HSE06 on r2SCAN geometries gives P63mc 4H-SiC with 2.78% Tl occupancy of the C sublattice (1.3×10²¹ cm⁻³) (uncharged dopants in a regular array, each on a hexagonal site next to 4 silicon atoms, r2SCAN lattice as before doping, 3m symmetry at the dopant, SOC ignored) (remark: not checked against measurements; another form is close in energy, and other methods may prefer it) a calculated lowest maj.-spin in-gap IB mean energy, E − E_VBM of 1.07 eV, a calculated lower edge of the lowest majority-spin in-gap impurity band relative to the VBM of 0.99 eV, a calculated top of the lowest majority-spin impurity band in the gap above the valence band edge of 1.31 eV, a fractional occupation of the lowest-energy majority-spin impurity band in the gap of 100 %, a share on Tl of the lowest majority-spin impurity band in the gap of 34 % and a Tl-neighbor weight of the lowest impurity band in the majority-spin gap of 28 %.
TASK on r2SCAN geometries gives heavily Tl-doped diamond (Fd-3m, doping concentration 2.8 × 10²¹ cm⁻³, 1.56% of C lattice sites) (periodic dopants in the neutral charge state, lattice vectors of the r2SCAN-relaxed undoped host, spin-orbit effects omitted) (remark: not checked against measurements; the valence band edge is ill-defined) a calculated lowest maj.-spin in-gap IB mean energy, E − E_VBM of 0.27 eV, a calculated lower edge of the lowest majority-spin in-gap impurity band relative to the VBM of -0.01 eV, a calculated top of the lowest majority-spin impurity band in the gap above the valence band edge of 1.16 eV, a fractional occupation of the lowest-energy majority-spin impurity band in the gap of 100 %, a share on Tl of the lowest majority-spin impurity band in the gap of 27 % and a Tl-neighbor weight of the lowest impurity band in the majority-spin gap of 38 %.